DFT results

compound & space group & case & theory & remark & result \\
\hline
TiPtNi$_{2}$Si$_{4}$ & Pm & - & DFT-r2SCAN & - & density of states within about 0.2 eV of the Fermi level 0.504 states/eV per atom \\
TaTiCo6 & Pmm2 & - & DFT-PBEsol & - & density of states within about 0.2 eV of the Fermi level 1.149 states/eV per atom; spin polarisation near the Fermi level -46.71 %; largest spin moment on one atom 0.981 μB \\
Pt2CuSi & Fmmm & - & DFT-PBEsol & - & density of states within about 0.2 eV of the Fermi level 0.274 states/eV per atom \\
Ti$_{2}$SSe$_{3}$ & Pm & - & r2SCAN+rVV10 & - & density of states within about 0.2 eV of the Fermi level 0.189 states/eV per atom \\
Au3GaTe4 & I-42m & - & vdW-DF-cx & - & density of states within about 0.2 eV of the Fermi level 0.557 states/eV per atom \\
RhPd & I4$_{1}$/amd & - & DFT-r2SCAN & - & density of states within about 0.2 eV of the Fermi level 1.659 states/eV per atom; mean Fermi velocity 3.062 10⁵ m/s \\
La$_{3}$RuSn & Pm$\bar{3}$m & under 2 GPa pressure & DFT-r2SCAN & - & density of states within about 0.2 eV of the Fermi level 0.500 states/eV per atom \\
MnFe & P-6m2 & P-6m2 order with 64% unlike pairs & HISS & - & density of states within about 0.2 eV of the Fermi level 0.353 states/eV per atom; spin polarisation near the Fermi level -40.33 %; largest spin moment on one atom 3.979 μB \\
MgTaCo$_{2}$ & Fm$\bar{3}$m & - & LAK & - & density of states within about 0.2 eV of the Fermi level 0.390 states/eV per atom; mean Fermi velocity 4.209 10⁵ m/s; spin polarisation near the Fermi level 60.68 %; largest spin moment on one atom 1.080 μB \\
CuGeNS & R3m & - & HLE17 & - & density of states within about 0.2 eV of the Fermi level 0.113 states/eV per atom \\
Ca$_{5}$Au$_{4}$Ga & P4/mmm & keeping the Ca$_{5}$Au$_{4}$Mg lattice & DFT-r2SCAN & doubtful & density of states within about 0.2 eV of the Fermi level 0.672 states/eV per atom \\
In$_{3}$Ga$_{2}$Sb$_{5}$ & P4/mmm & - & SCAN+rVV10 & - & density of states within about 0.2 eV of the Fermi level 0.506 states/eV per atom \\
ZrSnS$_{4}$ & C2/m & keeping the ZrTiS$_{4}$ lattice & rev-vdW-DF2 & - & density of states within about 0.2 eV of the Fermi level 0.096 states/eV per atom; shear modulus (Hill average) 28.37 GPa; Young's modulus (Hill average) 73.37 GPa; Poisson's ratio (Hill average) 0.293 \\
Nb$_{2}$Cu$_{3}$ & P4/nmm & - & DFT (LDA) & - & density of states within about 0.2 eV of the Fermi level 0.817 states/eV per atom \\
Mg$_{4}$RhPd$_{2}$Ag & R$\bar{3}$m & - & HSE03 & - & density of states within about 0.2 eV of the Fermi level 0.389 states/eV per atom \\
Ta$_{3}$Pt$_{4}$ & I4/mmm & - & DFT-PBEsol & - & density of states within about 0.2 eV of the Fermi level 0.499 states/eV per atom \\
Al$_{4}$N$_{2}$AsSb & P$\bar{4}$m2 & keeping the Ga$_{4}$N$_{2}$AsSb lattice & DFT (LDA) & - & density of states within about 0.2 eV of the Fermi level 0.232 states/eV per atom \\
MgSc$_{2}$N & P6$_{3}$/mmc & (0001) biaxial strain, ε$_{∥}$ = +3%, ε$_{⊥}$ = 0 & DFT-PBEsol & - & density of states within about 0.2 eV of the Fermi level 0.993 states/eV per atom; energy relative to the unstrained cell 20.57 meV/atom; mean in-plane stress, positive in tension 6.126 GPa \\
BaZnIn$_{6}$ & P4/mmm & - & HISS+SOC & - & density of states within about 0.2 eV of the Fermi level 0.225 states/eV per atom \\
LaRuGeSi & P21/m & - & SCAN & - & density of states within about 0.2 eV of the Fermi level 0.375 states/eV per atom \\
W$_{2}$B & I4/mcm & uniaxial strain ∥ [001]: -1.5% & DFT-r2SCAN & - & density of states within about 0.2 eV of the Fermi level 0.546 states/eV per atom; energy relative to the unstrained cell 3.637 meV/atom; uniaxial stress, positive in tension -6.163 GPa \\
PtSn4 & Ccce & - & HSE12 & - & density of states within about 0.2 eV of the Fermi level 0.210 states/eV per atom \\
U2Pt2In & P4/mbm & - & DFT (LDA) & not the ground state & density of states within about 0.2 eV of the Fermi level 2.844 states/eV per atom; spin polarisation near the Fermi level 68.03 %; largest spin moment on one atom 1.417 μB \\
Sr$_{4}$Hg$_{3}$Ga & Pmm2 & - & DFT-PBEsol & - & density of states within about 0.2 eV of the Fermi level 0.902 states/eV per atom; shear modulus (Hill average) 9.36 GPa; Young's modulus (Hill average) 25.39 GPa; Poisson's ratio (Hill average) 0.356; longitudinal speed of sound in a polycrystal 2.494 km/s; transverse speed of sound in a polycrystal 1.179 km/s \\
Ta$_{3}$Sn & Pm$\bar{3}$n & - & DFT (LDA) & - & density of states within about 0.2 eV of the Fermi level 1.080 states/eV per atom \\
PtNiCu$_{3}$Al$_{5}$ & Cm & - & LAK & - & density of states within about 0.2 eV of the Fermi level 0.274 states/eV per atom \\
RuAl$_{5}$ & P$\bar{3}$m1 & - & MS0 & - & density of states within about 0.2 eV of the Fermi level 0.407 states/eV per atom \\
TaNbPdSe6 & Cm & on the lattice of TaNbPdS6 & HSEsol & - & density of states within about 0.2 eV of the Fermi level 0.126 states/eV per atom \\
MgGa$_{6}$Al & P4/mmm & under 7.5 GPa pressure & OFR2 & - & density of states within about 0.2 eV of the Fermi level 0.349 states/eV per atom \\
WZrTiSe6 & Cm & - & r2SCAN+rVV10 & - & density of states within about 0.2 eV of the Fermi level 0.493 states/eV per atom \\
ZrTi$_{2}$Se$_{6}$ & C2/m & - & rev-vdW-DF2 & - & density of states within about 0.2 eV of the Fermi level 0.243 states/eV per atom \\
Co$_{2}$PtAl$_{3}$ & P4/mmm & - & DFT-PBEsol & - & density of states within about 0.2 eV of the Fermi level 0.332 states/eV per atom; shear modulus (Hill average) 99.31 GPa; Young's modulus (Hill average) 255.1 GPa; elastic constant C11 360.4 GPa; elastic constant C12 83.98 GPa; elastic constant C13 160.0 GPa \\